CoSnF₆ (R-3) | HSE06 | computed energy gap 3.73 eV
AlB₂N₂P (I-4m2) | HSE06 | computed energy gap 2.15 eV